DFT results

compound	space group	case	functional	result
Ba₂NiWO₆	No. 225	(111) surface, terminated by half a plane of Ni over BaO₃	r2SCAN+U	m_loc of the uppermost Ni sites 1.50 μB
C₂H₁₂F₆N₂O₆P₂U₂	No. 2	(011) surface, terminated by HF over H and O	r2SCAN+rVV10	m_loc of the uppermost U sites 1.59 μB
NiInGaF₆	No. 149	(112̄0) surface, terminated by F over F	r2SCAN+U	m_loc of the uppermost Ni sites 1.68 μB
BiMnGeO5	C2/c	(100) surface, ending in O over O and BiMnGeO	r2SCAN+U	m_loc of the uppermost Mn sites 3.34 μB
AuSb2F12	P-1	(001) surface, ending in F over F and SbF	r2SCAN+rVV10	m_loc of the uppermost Au sites 0.62 μB
MgVO₂	No. 166	(101̄4) surface, terminated by MgVO₂ over MgVO₂	r2SCAN+U	m_loc of the uppermost V sites 2.20 μB
FeRh₂Se₄	No. 12	(100) surface, terminated by half a plane of Fe over 2 Se	r2SCAN	m_loc of the uppermost Fe sites 3.18 μB
Ba₄Mn₃ScO₁₂	No. 166	(101̄1) surface, terminated by half a plane of Sc over Ba	r2SCAN	m_loc of the uppermost Mn sites 1.67 μB
K2NiF4-type La₂NiO₄	-	(001) surface, terminated by O over La	r2SCAN+U	m_loc of the uppermost Ni sites 1.59 μB
YMoO₄	No. 15	(111̄) surface, terminated by half a plane of O over Mo	r2SCAN+U	m_loc of the uppermost Mo sites 0.41 μB
Cs₃Cr₂Cl₉	No. 194	(101̄1) surface, terminated by Cl over Cs	r2SCAN+U+rVV10	m_loc of the uppermost Cr sites 2.67 μB
AgCr5S8	P21/m	(001) surface, ending in Ag over 2 S	r2SCAN	m_loc of the uppermost Cr sites 2.61 μB